First-principles data

Ca$_{2}$LaYAl$_{4}$Si$_{4}$ (C2/m) was studied in r2SCAN, where its ρ$_{calc}$ equals 3.319 g/cm3, its mean nearest-neighbour distance equals 2.673 Å, its cell parameter a equals 18.90 Å, its length of lattice vector b equals 4.177 Å, its c-axis lattice parameter equals 7.251 Å and its ∠(a, c) of the conventional cell equals 112.6 degrees.
The (100) surface of Ga5PAs2Sb2 (I-4m2) (6.2 Å film) was studied in HSE06, where its calculated electronic band gap equals 0.46 eV.